Simulation summary

formula & method & remark & result \\
\hline
c-[C(CH$_2$CH$_3$)(O)CCHCHCH]* + O* → c-[C(CH$_2$CH$_3$)(O)CCCHCH]* + OH* on Ru(10$\bar{1}$5) & harmonic transition-state theory on r²SCAN+rVV10//rev-vdW-DF2 & the same calculation in rev-vdW-DF2 missed its lab check on barriers & log10 k$_{fwd}$ (s⁻¹ per site, unit coverages) at 200 °C -2.5; log10 k$_{fwd}$ (s⁻¹ per site, unit coverages) at 300 °C 0.3; log10 k$_{fwd}$ (s⁻¹ per site, unit coverages) at 400 °C 2.2; lg(k$_{rev}$/s⁻¹) at 300 °C, site-normalised, unit coverages 1.0 \\
surface reaction MoOCl_ads → MoCl_ads + O_ads on single-crystal Mo(110) & harmonic transition-state theory on r²SCAN+rVV10//rev-vdW-DF2 & the same calculation in rev-vdW-DF2 missed its lab check on barriers & decadic logarithm of the forward rate coefficient in s⁻¹ at 200 °C 7.1; decadic logarithm of the forward rate coefficient in s⁻¹ at 300 °C 8.1; decadic logarithm of the forward rate coefficient in s⁻¹ at 400 °C 8.7; lg(k$_{rev}$/s⁻¹) at 300 °C, site-normalised, unit coverages 7.8 \\